Formula	Space group	System	Theory	Disordering temperature from a cluster expansion fitted to a machine-learning potential [K]	Onset temperature of the fully disordered phase (ML-potential cluster expansion) [K]	Antisite concentration at 1000 K from a cluster expansion fitted to a machine-learned potential [%]	Cluster-expansion ordering energy based on a machine-learned interatomic potential [meV per atom]
Cd2SbAs	Pca21	pair: As Sb	PET-MAD, in a cluster expansion on structures that the potential relaxed and DFT didn't	220	220	50	8